Computed values

Calculations on a C atom (bonded to H and 2 C; C-C 1.39 Å) of intact adsorbed aniline on AlN(0001), with three F for every four top Al atoms (coverage 1.00 per nm²) with r2SCAN+rVV10 (remark: the slab has an unscreened polarization field; a bond of the surface opens) yield a bond length C-H of 1.08 Å and a height above the adsorbate-free surface's top heavy atom of 1.6 Å. Calculations on a C atom (in CH3; bonded to 3 H, and to 3 Cu of the surface) of reacted CdMe2 (split into CH3Cd (on Cu) and CH3 (on Cu)) on uncovered (111) face of copper (areal coverage of 1.14 per square nanometer) with r2SCAN+rVV10 (remark: other products may be lower) yield a bond length C-H of 1.10 Å, a shortest bond length C-Cu (to the surface) of 2.19 Å, a longest bond length C-Cu (to the surface) of 2.22 Å and a height above the adsorbate-free surface's top heavy atom of 1.7 Å. With r2SCAN+rVV10, we obtain for a C atom (in CH3; bonded to 3 H, and to Si of the surface) of reacted CH2 (turned into CH3 (with H from the slab, on Si)) on Si(111), with one H on each top Si atom (coverage 0.87 per nm²) (remark: other products may be lower) a bond length C-H of 1.09 Å, a bond length C-Si (to the surface) of 1.89 Å and a height above the adsorbate-free surface's top heavy atom of 1.9 Å. Calculations on a C atom (bonded to 2 H, C and Si) of intact adsorbed Si(nPr)(OMe)3 on uncovered (110) face of molybdenum (areal coverage of 0.65 per square nanometer) with r2SCAN+rVV10 (remark: at best metastable, as a reacted form is lower) yield a bond length C-H of 1.10 Å, a bond length C-C of 1.54 Å, a bond length C-Si of 1.86 Å and a height above the adsorbate-free surface's top heavy atom of 4.8 Å. Calculations on a C atom (in C5HF6O2; bonded to H and 2 C) of reacted hexafluoroacetylacetone (enol) (split into C5HF6O2 (on Zn) and H (on O)) on bare w-ZnO(101̄0) (areal coverage of 0.75 per square nanometer) with r2SCAN+rVV10 (remark: other products may be lower) yield a bond length C-H of 1.08 Å, a shortest bond length C-C of 1.39 Å, a longest bond length C-C of 1.40 Å and a height above the adsorbate-free surface's top heavy atom of 2.9 Å. Calculations on a C atom (bonded to H, 2 C and Hf; one of 5 alike) of intact adsorbed HfCp(NMe2)3 on clean Ge(100)-p(2×2) surface with asymmetric dimers (areal coverage of 0.78 per square nanometer) with r2SCAN+rVV10 (remark: partly dissociated, with a bond stretched by over 18%) yield a bond length C-H of 1.08 Å, a shortest bond length C-C of 1.41 Å, a longest bond length C-C of 1.42 Å, a bond length C-Hf of 2.46 Å and a height above the adsorbate-free surface's top heavy atom of 4.4 Å. Calculations on a C atom (bonded to H, 2 C and Co, and to Ru of the surface; one of 4 alike) of intact adsorbed CoCp2 on uncovered (0001) face of ruthenium (areal coverage of 0.99 per square nanometer) with r2SCAN+rVV10 (remark: may be in another magnetic state) yield a bond length C-H of 1.08 Å, a shortest bond length C-C of 1.46 Å, a longest bond length C-C of 1.47 Å, a bond length C-Co of 2.14 Å, a bond length C-Ru (to the surface) of 2.27 Å and a height above the adsorbate-free surface's top heavy atom of 2.2 Å. Calculations on a C atom (in CHF2; bonded to H and 2 F, and to O of the surface) of reacted CF2 (turned into CHF2 (with H from the slab, on Hf and O)) on OH-terminated amorphous HfO₂ (6.7 OH nm⁻²) (areal coverage of 0.84 per square nanometer) with r2SCAN+rVV10 (remark: one small patch, and a learned potential made the glass; other products may be lower) yield a bond length C-H of 1.09 Å, a shortest bond length C-F of 1.37 Å, a longest bond length C-F of 1.46 Å, a bond length C-O (to the surface) of 1.30 Å and a height above the adsorbate-free surface's top heavy atom of -0.3 Å. Calculations on a C atom (bonded to 3 H and C; one of 10 alike) of intact adsorbed Sr(C5Me5)2 on α-cristobalite SiO2(101) with 4.9 single silanols per nm² (coverage 0.61 per nm²) with r2SCAN+rVV10 (remark: at best metastable, as a reacted form is lower) yield a bond length C-H of 1.09 Å, a bond length C-C of 1.49 Å and a height above the adsorbate-free surface's top heavy atom of 0.7 Å. Calculations on a C atom (in C3H9Si; bonded to 3 H and Si; one of 3 alike) of reacted SiMe3Cl (split into C3H9Si (on O) and Cl (on W)) on (110) surface of tungsten with a 2×1 superstructure of oxygen in threefold hollows at half-monolayer coverage (areal coverage of 0.88 per square nanometer) with r2SCAN+rVV10 (remark: other products may be lower) yield a bond length C-H of 1.09 Å, a bond length C-Si of 1.86 Å and a height above the adsorbate-free surface's top heavy atom of 2.4 Å.